First-principles data

titanium nitride [Fm-3m], triangular-microfaceted close-packed step (B step) between Ti-terminated (111) terraces, unreconstructed single-layer step, vicinal (331) surface, terrace width 6.0 Å, second most stable edge termination in PBEsol at mid-range chemical potentials, lowest-coordinated atom Ti (CN 2), deficit of 0.33 N atoms per period relative to bulk and terraces; r2SCAN+rVV10 on rescaled PBEsol geometries (remark: run without spin, though a magnetic state lies lower; such dipoles came out smaller than the few measured ones); step dipole moment per period (positive if it lowers the work function) 0.531 D
iridium [Fm-3m], surface step with line direction [1-12] on the (110) plane, no reconstruction, monolayer-high, from the (7 5 -1) vicinal surface with 6.6 Å wide terraces; PBEsol (remark: rough, as it depends on the slab's thickness; such dipoles came out smaller than the few measured ones); step dipole moment per period (positive if it lowers the work function) -0.029 D
rhodium [Fm-3m], surface step with line direction [1-10] on the (110) plane, no reconstruction, monolayer-high, from the (5 5 -1) vicinal surface with 9.4 Å wide terraces; LDA on rescaled PBEsol geometries (remark: rough, as it depends on the slab's thickness; such dipoles came out smaller than the few measured ones); step dipole moment per period (positive if it lowers the work function) -0.053 D
W [Im-3m], step along [010] on the (100) surface, unreconstructed, one layer high, from the vicinal (301) surface with terraces 4.7 Å wide; LDA on rescaled PBEsol geometries (remark: such dipoles came out smaller than the few measured ones); step dipole moment per period (positive if it lowers the work function) 0.021 D
cobalt [P63/mmc], densely packed steps that alternate between A and B on the (0001) facet, average of the two alternating single-layer steps on the unreconstructed stepped (0 1 -1 10) surface with 10.6 Å wide terraces; PBEsol (remark: such dipoles came out smaller than the few measured ones); step dipole moment per period (positive if it lowers the work function) 0.191 D